First-principles data

| crystal | symmetry | functional | remark | enthalpy of mixing ΔH<sub>mix</sub> from the C2/m end members Pt<sub>3</sub>Ag<sub>2</sub>Cu<sub>2</sub> and Pt<sub>3</sub>Au<sub>2</sub>Cu<sub>2</sub> [meV per atom] |
|---|---|---|---|---|
| Pt<sub>3</sub>AgAuCu<sub>2</sub> | P1, triclinic | HSE06 | doubtful: it includes the strain energy of another functional's geometry | -2.827 |